Simulation summary

Crystal & Symmetry & Method & Result \\
\hline
Ta$_{3}$Fe$_{3}$Co$_{5}$Sn & Cm, #8 & DFT (PBEsol) & average nearest-neighbor distance around Fe (CN = 6) 2.347 Å; average nearest-neighbor distance around Co (CN = 6) 2.383 Å \\
Sc$_{4}$V$_{3}$FeO$_{12}$ & P$\bar{1}$, #2 & r2SCAN meta-GGA & average nearest-neighbor distance around Fe (CN = 6) 2.025 Å \\
HfZr$_{2}$Fe$_{4}$Co$_{5}$ & P1, #1 & r2SCAN meta-GGA & average nearest-neighbor distance around Fe (CN = 6) 2.437 Å \\